| Formula | Space group | System | Method | Remark | Result |
|---|---|---|---|---|---|
| rubidium gold zinc sulfide RbAuZnS2 | C2/m, no. 12 | Br_S defect, 1 out of 12 | r2SCAN | doubtful: a label or description may not fit the structure that was computed | mean distance between the dopant and its 3 nearest neighbours 2.884 Å |
| MoSnS2Se2 | P1, no. 1 | Sb_S defect (site 1 of 4), 1 out of 12 | r2SCAN+rVV10 | - | mean distance between the dopant and its 3 nearest neighbours 2.630 Å; relative change in volume per atom 2.539 % |
| Sn4NbS6Se4 | P3m1, no. 156 | Bi_Se defect (site 3 of 4), 1 out of 12 | r2SCAN+D3(BJ) | - | mean distance between the dopant and its 3 nearest neighbours 2.862 Å; relative change in volume per atom 2.191 % |
| ordered Ge2Sb2S2.5Te2.5 | Cm, no. 8 | As_S defect (site 3 of 5), 20% As doping | rVV10 | - | mean distance between the dopant and its 3 nearest neighbours 2.579 Å; relative change in volume per atom 1.303 % |
| red lead (Pb3O4) | - | Cd_Pb defect (3-fold site), 1 out of 12 | HSE06 | - | mean distance between the dopant and its 3 nearest neighbours 2.182 Å; relative change in volume per atom -4.104 % |
| barium strontium niobium oxide Ba3SrNb2O9 | P-3m1, no. 164 | Mg_Nb defect, 1 out of 4 | HSE06 | doubtful: a label or description may not fit the structure that was computed | mean distance between the dopant and its 3 nearest neighbours 2.028 Å |
| CuNbO3 | P-1 | Ag substituting for Cu, 1 in 6 | r2SCAN | doubtful: a label or description may not fit the structure that was computed | mean distance between the dopant and its 3 nearest neighbours 2.274 Å |
| ordered TiTa0.5Nb0.5O4 | Cm, no. 8 | Cl_O defect (site 1 of 8), 1 out of 32 | r2SCAN | doubtful: a label or description may not fit the structure that was computed | mean distance between the dopant and its 3 nearest neighbours 2.595 Å |